crystal & space group & functional & formation energy from the elements [eV per atom] \\
\hline
AuSe2 & P21/m & DFT-HSE06 & -0.04 \\
LaScS3 & Pnma & DFT-r2SCAN & -2.39 \\
hexagonal AlCOSc & P6$_3$mc & rev-vdW-DF2 & -1.86 \\
tetragonal Pb$_4$RbRh & I4/mcm & DFT-r2SCAN & -0.21 \\